the reaction Si3H8* → SiH3SiH2SiH2* + H* on Si-terminated NbSi2(10-12) precovered with 5.2 I per nm², 1.53 nm² cell | harmonic transition-state theory on RPBE//rev-vdW-DF2 (remark: the surface itself rearranges; the layer rearranges into a higher form than its reference, and a lower one may exist; any barrier to entering the layer is left out; no saddle, as the path falls straight to the products) | log10 of the reaction probability per collision from the gas (300 °C, if the layer doesn't block it): -11.1
Al3Cu2 (space group P-3m1, No. 164), N(i), one host Cu atom pushed out of its lattice position | r2SCAN (remark: not checked against measurements; a lower pair with a displaced host atom isn't counted) | formation energy relative to that of N's most stable site (extreme Cu-rich limit, where a native defect costs no energy): 0.00 eV | formation energy relative to that of N's most stable site (extreme Al-rich limit, where a native defect costs no energy): 0.40 eV | formation energy relative to that of N's most stable site (chemical potentials midway between their two extremes): 0.16 eV
SiCl4* → SiCl3* + Cl* reaction on CO-precovered (6.2 CO/nm²) RuSi(110) of CsCl type with Ru/Si termination, lateral cell area: 0.97 nm² | harmonic transition-state theory on RPBE//rev-vdW-DF2 (remark: may be too fast, as any rise to the separated fragments isn't counted; DFT didn't follow the whole path) | log10 of the reaction probability per collision from the gas (300 °C, if the layer doesn't block it): -26.6
isolated Al2O3(001) slab of 4 cation layers built from the θ phase (C2/m), 11.8 x 2.9 x 5.6 Å reference cell for hkl, uncovered surfaces | LDA on r2SCAN+rVV10 geometries (remark: not checked against measurements; it may have no barrier to the lower form; only metastable) | magnitude of the difference between its faces' vacuum levels: 2.23 eV
reaction Rh(C2H4)2(Cp)* → Rh(cyclo[CCHCHCHCH])(C2H4)2* + H* on Al/Rh-terminated RhAl(110) | harmonic transition-state theory on r2SCAN+rVV10//rev-vdW-DF2 (remark: the same calculation in rev-vdW-DF2 missed its lab check on barriers; an adsorbate's ring lies on the surface, and has nearly left its metal) | log10 of the backward rate constant in s⁻¹ (300 °C, per site at unit coverages): -2.9
O adatom on Mo(321) precovered with 6.3 I atoms per nm², lateral cell area: 1.11 nm² | optB88-vdW//rev-vdW-DF2 (remark: the same calculation in rev-vdW-DF2 missed its lab check on clean surfaces) | formation energy (against H2O(g) and H2(g)): -1.38 eV | change in adsorption energy from the clean surface (positive if weaker): 0.50 eV
first intermediate for Al-N bond breaking with aqueous HF2⁻ as the etching species (AlN represented by the AlCl2(H2O)-NHAl(OH)2(H2O) cluster), 3 further explicit waters, etchant at 1 mol/L, a path on which the metal first binds the new group; at this point: with the bond whole and a new group other than water on the metal | ωB97M-V/SMD//B3LYP-D4 | Al-N Wiberg bond order (bond to the leaving group): 0.39 | intrinsic atomic orbital charge on the central Al: 1.23 e | intrinsic atomic orbital charge on the leaving N: -1.04 e | Al-F Wiberg bond order (new bond): 0.41
(0001) facet of LaF3, ligand transfer F* + SiHCl(CH3)2 → Cl* + SiHF(CH3)2, which hands Cl to a top La atom (originally bonded to 9 F), A = 1.33 nm² per surface cell | HSE06-D3(BJ)//r2SCAN+rVV10 (remark: not checked against measurements) | energy of the most strongly bound state found (relative to the separated reactants): -1.42 eV | reaction energy (from the most strongly bound state found to the separated products): 0.82 eV
tungsten carbide (WC) (space group P-6m2, No. 187), unsupported (0001) film with a thickness of 0.71 nm, made, 5-atomic-layer slab, W termination on both surfaces, ordered O overlayer adsorbed on the upper one at a coverage of 6.8 atoms/nm², 300 K, current ∥ [1-100] | r2SCAN (remark: not checked against measurements) | ballistic conductance per width (Fermi level shifted by -0.2 eV): 4.69 G₀/nm | ballistic conductance per width (Fermi level shifted by -0.1 eV): 4.49 G₀/nm | ballistic conductance per width (Fermi level shifted by +0.1 eV): 3.81 G₀/nm | ballistic conductance per width (Fermi level shifted by +0.2 eV): 3.57 G₀/nm
Co_Al at the Σ5 (310)[001] STGB in L1₂ Al3Sc, solute on the Al site 0.9 Å away from the interface plane, boundary area of 1.06 nm² per solute atom | r2SCAN (remark: not checked against measurements) | segregation energy from a substitutional site in bulk Al3Sc (negative if bound): -1.34 eV
c-boron nitride, Cr(B), net spin moment: 2 μB for charge +1, 3 μB for charge 0 | HSE06 (remark: the carrier changes its orbital on the way; from an extrapolated curve; such barriers missed their lab check, and real ones can be far lower) | classical capture barrier from the configuration-coordinate curves (electron capture at charge +1): 2.11 eV
a-SiO2 (4.1 OH/nm²), band of the O-H stretch of weakly hydrogen-bonded OH bonded to Si (one mode per cell) at the reacting site after the step O-H* + O-MoOCl3* → (O)2MoOCl2* + HCl (earlier: MoOCl4 binds at O-H and loses Cl as HCl), A_cell = 1.5 nm² | r2SCAN+rVV10 (remark: not checked against measurements; one small patch, and a learned potential made the glass; the product may have lower forms) | infrared intensity (per cell, field normal to the surface): 3.3 km/mol